{"formula": "zinc titanium nitride (ZnTiN2)", "sg": "P3m1", "case": "neutral N vacancy defect (VN)", "xc": "r²SCAN", "vacancy-induced change in total magnetic moment [μ_B]": 0.98}
{"formula": "MgPt5Sb", "sg": "P4/mmm", "case": "neutral Pt vacancy", "xc": "r²SCAN", "vacancy-induced change in total magnetic moment [μ_B]": 0.00}
{"formula": "ErBiTe3", "sg": "R3m", "case": "neutral Te vacancy defect (VTe)", "xc": "r²SCAN+rVV10", "remark": "4f moments left out", "vacancy-induced change in total magnetic moment [μ_B]": 0.00}
{"formula": "AgAsS", "sg": "Pnma", "case": "neutral Ag vacancy", "xc": "r²SCAN", "vacancy-induced change in total magnetic moment [μ_B]": 0.00}